DFT results

We ran DFT-r2SCAN on monoclinic ordered Hg₀.₅Zn₀.₅I₂ (#15) and found that its electron effective mass averaged in the layer plane from r2SCAN is 0.29 mₑ. When monoclinic Br2 O2 W1 (#9) is calculated with derived from a calculation of effective masses (r2SCAN on HSE06+D3's structure, without spin-orbit coupling), the electron effective mass averaged in the layer plane from r2SCAN is 0.49 mₑ. When PbSnI4 (P2/m) is calculated with DFT-r2SCAN, the electron effective mass averaged in the layer plane from r2SCAN is 0.28 mₑ. We ran derived from a calculation of effective masses (r2SCAN on HSE06+D3's structure, without spin-orbit coupling) on GaTeCl (P3m1) and found that its electron effective mass averaged in the layer plane from r2SCAN is 0.30 mₑ. We ran derived from a calculation of effective masses (r2SCAN on HSE06+D3's structure, without spin-orbit coupling) on HgIn2Se4 (P21/m) and found that its electron effective mass averaged in the layer plane from r2SCAN is 0.10 mₑ. When monoclinic Hg1 I4 Pb1 (#12) is calculated with DFT-r2SCAN, the electron effective mass averaged in the layer plane from r2SCAN is 0.38 mₑ. When hexagonal Mo1 S1 Se1 (#186) is calculated with derived from a calculation of effective masses (r2SCAN on HSE06+D3's structure, without spin-orbit coupling), the electron effective mass averaged in the layer plane from r2SCAN is 0.57 mₑ. We ran derived from a calculation of effective masses (r2SCAN on HSE06+D3's structure, without spin-orbit coupling) on rhombohedral In2 S4 Zn1 (#160) and found that its electron effective mass averaged in the layer plane from r2SCAN is 0.20 mₑ. We ran derived from a calculation of effective masses (r2SCAN on HSE06+D3's structure, without spin-orbit coupling) on GaSeBr (R3m) and found that its electron effective mass averaged in the layer plane from r2SCAN is 0.16 mₑ. When rhombohedral Cd2 P2 Se6 (#148) is calculated with derived from a calculation of effective masses (r2SCAN on HSE06+D3's structure, without spin-orbit coupling), the electron effective mass averaged in the layer plane from r2SCAN is 0.16 mₑ. When Cd5Zr2S4Cl10 (P-3m1) is calculated with derived from a calculation of effective masses (r2SCAN on HSE06+D3's structure, without spin-orbit coupling), the electron effective mass averaged in the layer plane from r2SCAN is 0.65 mₑ. We ran DFT-r2SCAN on SnGeI4 (P21/m) and found that its electron effective mass averaged in the layer plane from r2SCAN is 0.18 mₑ. When monoclinic I1 Nb1 O2 (#11) is calculated with derived from a calculation of effective masses (r2SCAN on HSE06+D3's structure, without spin-orbit coupling), the electron effective mass averaged in the layer plane from r2SCAN is 0.58 mₑ.